Compound; Symmetry; Functional; Heat of formation per weight by the RPA [kJ/g]
LaYRhAl4Si2; I4mm; derived from the RPA on formation and cohesion (on r2SCAN's orbitals); 1.303
BaIn2Te4; Cccm; derived from the RPA on formation and cohesion (on r2SCAN's orbitals); 0.726